DFT results

compound & symmetry & theory & result \\
\hline
rhombohedral Ta3Cs4SbF24 & #148 & r2SCAN & ε∞ 2.03; frequency of the lowest-lying optic mode at the zone centre 15 1/cm; highest Γ-point phonon frequency including LO–TO splitting 686 1/cm \\
orthorhombic Na5SbS4I2 & #38 & r2SCAN & ε∞ 3.48 \\